## Si-N bond-breaking reaction in wet etching of silicon nitride by aqueous HF plus H3O⁺ (cluster model Si(NHSiH3)(OH)2-NHSiH3), 3 further explicit waters, etchant at 1 mol/L, its parts already together, associative path
r²SCAN-D4/SMD//B3LYP-D4 results
remark: this method missed its lab check; no saddle was found, so a constrained structure stands in for it
ΔG(TS3, Si–N cleavage) vs. separated reactants at 25 °C: -9.5 kJ/mol

## the aqueous cleavage of the Si-N bond of Si(OH)F2-NHSiH3 (a cluster model of silicon nitride) by HF with H3O⁺, 3 further explicit waters, etchant at 1 mol/L, its parts already together, associative path
r²SCAN-D4/SMD//B3LYP-D4 results
remark: this method missed its lab check; no saddle was found, so a constrained structure stands in for it
ΔG(TS3, Si–N cleavage) vs. separated reactants at 25 °C: -4.5 kJ/mol

## reaction of HF with InCl2(H2O)–SbH2 (model compound for InSb) that cleaves the In–Sb linkage in aqueous solution, 3 further explicit waters, etchant at 1 mol/L, a path on which the metal first binds the new group
PBE0-D3(BJ)/SMD//B3LYP-D4 results
remark: this method missed its lab check; the vibrations don't confirm a saddle; includes the metal's uptake of water; the metal may hold too few waters
ΔG(TS3, In–Sb cleavage) vs. separated reactants at 25 °C: 71.0 kJ/mol

## HF/H3O⁺ pathway for Si–O cleavage of the SiO_xN_y model cluster Si(OSiH3)2(NH2)-OSiH3 in water, 3 further explicit waters, etchant at 1 mol/L, its parts already together, associative path
PBE0-D3(BJ)/SMD//B3LYP-D4 results
remark: this method missed its lab check; in ωB97M-V/SMD it lies below a neighboring minimum, so is no barrier from that side
Gibbs free energy of TS3 (H transfer) relative to the separated reactants at 25 °C: -12.5 kJ/mol

## the aqueous cleavage of the Si-Si bond of Si(OH)3-SiH3 (a cluster model of silicon) by water (helped by ethylenediamine), 3 further explicit waters, etchant at 1 mol/L, associative path
ωB97M-V/SMD//B3LYP-D4 results
remark: this method missed its lab check; a structure keeps a stray imaginary mode
Gibbs free energy of TS3 (H transfer) relative to the separated reactants at 25 °C: 8.9 kJ/mol

## Si–Si bond rupture in aqueous medium with HF2⁻ as the etching species (silicon represented by the cluster Si(OH)2F–SiH3), 3 further explicit waters, etchant at 1 mol/L, associative path
PBE0-D3(BJ)/SMD//B3LYP-D4 results
remark: this method missed its lab check; in ωB97M-V/SMD it lies below a neighboring minimum, so is no barrier from that side
Gibbs free energy of TS3 (H transfer) relative to the separated reactants at 25 °C: 33.9 kJ/mol

## Si–N bond cleavage in Si(NHSiH3)2(OH)-NHSiH3 (a silicon nitride cluster model) by OH⁻ with N(CH3)4⁺ in aqueous solution, 3 further explicit waters, etchant at 1 mol/L, its parts already together, associative path
LC-ωPBE-D3(BJ)/SMD//B3LYP-D4 results
remark: this method missed its lab check; in ωB97M-V/SMD it lies below a neighboring minimum, so is no barrier from that side
ΔG(TS3, Si–N cleavage) vs. separated reactants at 25 °C: 44.8 kJ/mol

## aqueous cleavage of the Si-Si bond of SiH(OH)-SiH2 in the ring SiH(OH)(SiH2)3 (a cluster model of amorphous silicon) by HF, 3 further explicit waters, etchant at 1 mol/L, associative path
r²SCAN-D4/SMD//B3LYP-D4 results
remark: this method missed its lab check; in ωB97M-V/SMD it lies below a neighboring minimum, so is no barrier from that side
Gibbs free energy of TS3 (H transfer) relative to the separated reactants at 25 °C: 3.6 kJ/mol

## the aqueous cleavage of the Si-N bond of Si(OH)3-NH2 (a cluster model of silicon nitride) by F⁻, 1 further explicit water, etchant at 1 mol/L, associative path
ωB97M-V/SMD//B3LYP-D4 results
remark: this method missed its lab check; in ωB97M-V/SMD it lies below a neighboring minimum, so is no barrier from that side; with so few waters the separated reactants lie too high, so the etchant seems too reactive
Gibbs free energy of TS3 (H transfer) relative to the separated reactants at 25 °C: 3.3 kJ/mol

## aqueous Si(OH)F2-OSiH3 + HF2⁻ reaction (Si–O cleavage, SiO2 cluster model), 4 further explicit waters, etchant at 1 mol/L, associative path
LC-ωPBE-D3(BJ)/SMD//B3LYP-D4 results
remark: this method missed its lab check; in ωB97M-V/SMD it lies below a neighboring minimum, so is no barrier from that side
Gibbs free energy of TS3 (H transfer) relative to the separated reactants at 25 °C: -1.4 kJ/mol

## the aqueous cleavage of the Si-N bond of Si(NHSiH3)2F-NHSiH3 (a cluster model of silicon nitride) by NH2OH (by its O), 3 further explicit waters, etchant at 1 mol/L, associative path
r²SCAN-D4/SMD//B3LYP-D4 results
remark: this method missed its lab check
ΔG(TS3, Si–N cleavage) vs. separated reactants at 25 °C: 34.9 kJ/mol
G(product complex) − G(separated reactants) at 25 °C: -9.2 kJ/mol

## H2PO4⁻-assisted hydrolysis of the Si–N bond in Si(NHSiH3)2(OH)-NHSiH3 (a silicon nitride cluster model) in aqueous solution, 3 further explicit waters, etchant at 1 mol/L, associative path
ωB97M-V/C-PCM//B3LYP-D4 results
remark: this method missed its lab check; in ωB97M-V/SMD it lies below a neighboring minimum, so is no barrier from that side
ΔG(TS3, Si–N cleavage) vs. separated reactants at 25 °C: 36.4 kJ/mol

## reaction in which H2O2 in water oxidizes the germanium–silicon bond of the SiGe model cluster Ge(OH)2F-SiH3, 3 further explicit waters, etchant at 1 mol/L, multistep oxidation
LC-ωPBE-D3(BJ)/SMD//B3LYP-D4 results
remark: this method missed its lab check; in ωB97M-V/SMD it lies below a neighboring minimum, so is no barrier from that side
Gibbs free energy of TS3 (H transfer) relative to the separated reactants at 25 °C: 2.8 kJ/mol

## Si-O bond breaking by liquid water in a cluster model of HSQ (SiH2(OSiH3)-OSiH3), 3 further explicit waters, in pure water, associative path
ωB97M-V/SMD//B3LYP-D4 results
remark: this method missed its lab check; in ωB97M-V/SMD it lies below a neighboring minimum, so is no barrier from that side
Gibbs energy ΔG at 25 °C of transition state 3 (silicon–oxygen bond cleavage accompanied by hydrogen transfer) referenced to infinitely separated reactants: 68.8 kJ/mol

## SiON wet-etch step in which OH⁻ cleaves the Si-N bond of the model cluster Si(NHSiH3)(OSiH3)(OH)-NHSiH3 in water, 3 further explicit waters, etchant at 1 mol/L, associative path
ωB97M-V/SMD//B3LYP-D4 results
remark: this method missed its lab check; in ωB97M-V/SMD it lies below a neighboring minimum, so is no barrier from that side
ΔG(TS3, Si–N cleavage) vs. separated reactants at 25 °C: 28.6 kJ/mol

## aqueous cleavage of the Sn-O bond of Sn(CH3)(OH)2-OSn(OH)2CH3 (a cluster model of a tin-oxo resist) by HO2⁻ (keeping its O-O bond), 3 further explicit waters, etchant at 1 mol/L, a path on which the metal first binds the new group
ωB97M-V/C-PCM//B3LYP-D4 results
remark: this method missed its lab check; no saddle was found, so a constrained structure stands in for it; includes the metal's uptake of water; the metal may hold too few waters; forms with a further bridge, which can be much lower, were left out
ΔG(TS3, Sn–O cleavage) vs. separated reactants at 25 °C: -23.0 kJ/mol

## the aqueous cleavage of the Ge-Ge bond of Ge(OH)2-Ge on an edge of a ten-atom cage cut from germanium and capped with H, as on a (100) face (a cluster model of germanium) by HF, 3 further explicit waters, etchant at 1 mol/L, associative path
ωB97M-V/C-PCM//B3LYP-D4 results
remark: this method missed its lab check; in ωB97M-V/SMD it lies below a neighboring minimum, so is no barrier from that side
Gibbs free energy of TS3 (H transfer) relative to the separated reactants at 25 °C: 123.9 kJ/mol
G_rel of the 4th TS (H transfer, 25 °C, zero at separated reactants): 117.5 kJ/mol

## aqueous cleavage of the Si-O bond of Si(OSiH3)F2-OSiH3 (a cluster model of SiO2) by water (helped by NH4⁺), 3 further explicit waters, etchant at 1 mol/L, associative path
r²SCAN-D4/SMD//B3LYP-D4 results
remark: this method missed its lab check; in ωB97M-V/SMD it lies below a neighboring minimum, so is no barrier from that side
Gibbs free energy of TS3 (H transfer) relative to the separated reactants at 25 °C: 41.8 kJ/mol

## aqueous reaction of HF with Si(NH2)2F–NHSiH3 (a molecular model of silicon nitride) to cleave the Si–N linkage, 6 further explicit waters, etchant at 1 mol/L, associative path
LC-ωPBE-D3(BJ)/SMD//B3LYP-D4 results
remark: this method missed its lab check; in ωB97M-V/SMD it lies below a neighboring minimum, so is no barrier from that side
Gibbs free energy of TS3 (H transfer) relative to the separated reactants at 25 °C: -3.7 kJ/mol
G_rel of the 4th TS (2 hydrogen transfers, 25 °C, zero at separated reactants): -28.0 kJ/mol